DFT results

Formula, Case, Method, Remark, Energy with respect to bulk rutile (P42/mnm) and gas-phase H₂O at 0 K [meV per cation], Bulk energy of the corresponding polymorph with respect to rutile (P42/mnm) [meV per cation]
a free-standing (001) film of 6 cation layers cut from α-PbO2-type (Pbcn) TiO2, "indexed on a 4.5 × 5.5 × 4.9 Å cell, 2×1 cell, with 5 H2O taken up on each face per 50 Å² cell", r2SCAN+rVV10, not checked against measurements; these methods wrongly put other TiO2 phases below rutile, -152.5, -26.6